Simulation summary

Ca4BiSb3 (space group P3m1)
functional: r2SCAN, for its lowest face
surface energy: 0.56 J m-2